- CH2CCH* + O* → CHCCH* + OH* on Mo(321): rev-vdW-DF2 r(C···H) of the scissile bond in the transition structure 1.48 Å, H–O distance in the transition state, forming bond 1.25 Å, rigid-slab imaginary frequency at the first-order saddle point, given as a positive number 1538 cm-1, net Bader charge of the adsorbate at the transition state -2.28 e, ZPE correction to E_a,fwd -0.12 eV
- reaction Ru(C2H5)Cp(CO)2* → Ru(C2H4)Cp(CO)2* + H* on Ru(0001) precovered with 10.1 H per nm², periodic surface cell of 1.59 square nanometres: rev-vdW-DF2 (remark: the search may have missed a lower arrangement of the layer) r(C···H) of the scissile bond in the transition structure 1.57 Å, rigid-slab imaginary frequency at the first-order saddle point, given as a positive number 961 cm-1, net Bader charge of the adsorbate at the transition state -0.86 e, ZPE correction to E_a,fwd -0.17 eV
- the reaction Rh(acac)3* → Rh(CH3C(O)CHC(CH2)O)(acac)2* + H* on Rh(111) precovered with 0.6 acac per nm², 1.57 nm² cell, acac: acetylacetonate: rev-vdW-DF2 r(C···H) of the scissile bond in the transition structure 1.40 Å, rigid-slab imaginary frequency at the first-order saddle point, given as a positive number 686 cm-1, net Bader charge of the adsorbate at the transition state -0.69 e, ZPE correction to E_a,fwd -0.13 eV
- bond scission of adsorbed CH3CHOH that gives CH2CHOH* and H* on iridium (111): rev-vdW-DF2 r(C···H) of the scissile bond in the transition structure 1.48 Å, rigid-slab imaginary frequency at the first-order saddle point, given as a positive number 744 cm-1, net Bader charge of the adsorbate at the transition state 0.00 e, ZPE correction to E_a,fwd -0.14 eV